{"formula": "4H-SiC", "sg": "P63mc", "case": "S on C's site next to a vacancy of C, on the hexagonal site of C and the quasi-cubic site of C, net spin 0 μB at charge +2 and 1 μB at charge +1", "xc": "DD-r2SCAN + one-dimensional multiphonon theory with HSE06 coupling", "remark": "from an extrapolated curve; other routes probably dominate; such values missed their lab check badly, and real capture can be far faster", "σn (direct multiphonon, 300 K, q = +2) [cm²]": 6.8e-20}